Simulation summary

Compound	System	Functional	Remark	Result
amorphous SiO₂ surface bearing 4.1 OH groups per nm²	reaction O-H* + SiH2I2 → O-SiH2I* + HI (first ligand exchange), 1.45 nm² supercell	transition-state theory on ωB97M-V//r2SCAN+rVV10 with a CCSD(T) cluster correction	r2SCAN+rVV10 missed its lab check on barriers; one patch of a glass that a learned potential made	common logarithm of the barrier-crossing frequency per free site, in s⁻¹, from the gas at 1 Torr and 100 °C -5.3; common logarithm of the barrier-crossing frequency per free site, in s⁻¹, from the gas at 1 Torr and 200 °C -4.2; common logarithm of the barrier-crossing frequency per free site, in s⁻¹, from the gas at 1 Torr and 300 °C -3.6; common logarithm of the barrier-crossing frequency per free site, in s⁻¹, from the gas at 1 Torr and 400 °C -3.1; common logarithm of the rate constant in s⁻¹ for the adsorbed reactant to cross the barrier at 100 °C -2.2; common logarithm of the rate constant in s⁻¹ for the adsorbed reactant to cross the barrier at 200 °C 0.7
OH/H-terminated Si(100)-(2×1), one of each per dimer, with all OH groups on the same side of the dimer row	reaction O-H* + MoO2Cl2 → O-MoO2Cl* + HCl (first ligand exchange), 1.18 nm² supercell	transition-state theory on RPBE//r2SCAN+rVV10	r2SCAN+rVV10 missed its lab check on barriers	common logarithm of the barrier-crossing frequency per free site, in s⁻¹, from the gas at 1 Torr and 100 °C -13.2; common logarithm of the barrier-crossing frequency per free site, in s⁻¹, from the gas at 1 Torr and 200 °C -10.5; common logarithm of the barrier-crossing frequency per free site, in s⁻¹, from the gas at 1 Torr and 300 °C -8.6; common logarithm of the barrier-crossing frequency per free site, in s⁻¹, from the gas at 1 Torr and 400 °C -7.3